{"compound": "PtHf2Se3Te3", "system": "two-dimensional structure", "method": "WC", "E_vac − E_VBM [eV]": 4.97}
{"compound": "monoclinic zinc vanadium oxide (Zn2VO4)", "space_group": "C2/m, #12", "system": "(100)-oriented surface, 5.1 Å film", "method": "PBEsol", "E_vac − E_VBM [eV]": 4.23}
{"compound": "L12 Cu3Au", "space_group": "Pm-3m, #221", "system": "Ge_Au, 1 in 8", "method": "optB86b-vdW", "remark": "doubtful: it includes the strain energy of another functional's geometry", "substitution energy E_sub [eV]": 0.31}
{"compound": "K2Li2PbO4", "space_group": "C2/m", "system": "neutral K vacancy, 27-atom cell, from the pure elements", "method": "LDA", "remark": "doubtful: it includes the strain energy of another functional's geometry", "formation energy [eV]": 3.99}